At the scalar-relativistic r²SCAN level, a pair of neutral Na and Ag atoms in vacuum (lowest electronic state found, the interaction energy over the bare nuclei's repulsion) (remark: not checked against measurements) shows a φ(r = 0.2 Å) of 0.255, a φ(r = 0.25 Å) of 0.196, a φ(r = 0.3 Å) of 0.154, a φ(r = 0.35 Å) of 0.124, a φ(r = 0.4 Å) of 0.102 and a φ(r = 0.45 Å) of 0.0835. According to ωB97M-V//ωB97X-D3(BJ), the gas-phase dissociative electron attachment e⁻ + Pt(MeCp)Me3 → Pt(MeCp)Me2⁻ + CH3 (remark: not checked against measurements) has a reaction threshold energy from thermochemistry at 0 K of 0.64 eV. According to DD-r²SCAN, Ga on Si's site in alpha-quartz SiO2 [P3221] (in its lowest form at each charge) (remark: not checked against measurements) has an acceptor ionization energy (0/−1) of 3.17 eV, a pressure coefficient of ε(0/-1) − EV of 0 meV/GPa and a pressure coefficient of the (0/-1) transition level relative to the conduction band, as depth below the CBM of 129 meV/GPa. According to r²SCAN+rVV10, the reaction Zn(CH3CN)* + 2 F* → Zn vacancy + ZnF2(CH3CN)(g) at a top Zn atom (originally bonded to 4 F and 1 O) on fluorinated wurtzite ZnO(10-10), with 11.9 F per nm² (1.34 nm² cell) (remark: not checked against measurements; the surface is metastable, as it has a lower form) has an E_des(etch product) of 3.08 eV. At the r2SCAN level, Pt_Hf in ordered Hf0.5Zr0.5O2 [Pc, monoclinic] (net spin 1 μB at charge -1 and 0 μB at charge -2, in a metastable form at charge -2) (remark: the host also self-traps holes; such values missed their lab check) shows an emission linewidth at 0 K for hole capture by the -2 charge state of 0.46 eV. According to PBEsol, the band of the Si-C stretch of CH3 bonded to Si (mixed with the skeletal bend at Si bonded to C and three N; the higher in wavenumber of 2 such; one mode per cell) at the reacting site after the step N-H* + SiMe2(NMe2)2 → N-SiMe(NMe2)2* + CH4 on (0001) face of beta-Si3N4 carrying 6.0 NH2 sites and 6.0 NH sites per nm² (1.5 nm² cell) (remark: such values missed their lab check in r2SCAN+rVV10; the product may have lower forms) has a harmonic vibrational frequency of 737 cm^-1. According to B2GP-PLYP-D3(BJ)//ωB97X-D3(BJ), the gas-phase dissociative ionization e⁻ + SiH2(NCMe) → SiH(NCMe)⁺ + H + 2 e⁻ (NCMe: acetonitrile) (remark: not checked against measurements) has a reaction threshold energy from thermochemistry at 0 K of 9.22 eV. At the r2SCAN level, Ti [P63/mmc, hexagonal] (in shear on (0001) along [2-1-10], other stresses relaxed) (remark: in r2SCAN the structure is unstable, or nearly so, even before it's strained) shows a strain along the plane normal under 1.4% shear of 0.0 %, a strain along the plane normal under 3.5% shear of 0.0 %, a strain along the plane normal under 7% shear of 0.1 %, a strain along the plane normal under 10.5% shear of 0.2 %, a strain along the plane normal under 14% shear of 0.4 % and a strain along the plane normal under 17.5% shear of 0.4 %. According to r2SCAN, a free-standing 1.02 nm thick (100) film of ScAl3 [Pm-3m, cubic] (5 atomic layers, both faces Al-terminated, with 6 O atoms/nm² adsorbed in an ordered layer on the top face) has a separation of atomic planes 1 and 2 from the top after relaxation of 2.098 angstrom, a separation of atomic planes 2 and 3 from the top after relaxation of 2.042 angstrom and a separation of atomic planes 3 and 4 from the top after relaxation of 2.062 angstrom. According to r²SCAN+rVV10 with HSE06 band edges, B_i in ordered GeSe0.75S0.25 [P-1, triclinic] (an ordered alloy, in the growth that favours it most, with chemical potentials relative to the elements of -0.38 eV for B) (remark: a lower state may be missing; not checked against measurements) has a charge-state -3 formation energy (EF at the VB maximum) of 5.27 eV and an energy of defect formation with the Fermi level at the gap centre of 2.44 eV. According to r²SCAN+rVV10//rev-vdW-DF2, the Langmuir–Hinshelwood step acac(ad) + O(ad) → CH3C(O)CHC(CH2)O(ad) + OH(ad) on Rh(111) (acac: acetylacetonate) (remark: the same calculation in rev-vdW-DF2 missed its lab check; the slab's lower magnetic state isn't used) has an activation barrier from reactants adsorbed at infinite separation of 1.10 eV. According to rev-vdW-DF2, the reaction NbCp(CO)4* → NbCp(CO)3* + CO* on Si-terminated NbSi2(10-12) (remark: this method puts whole depositions too far uphill; the surface itself rearranges) has a reaction energy for separately adsorbed reactants and products of -1.40 eV.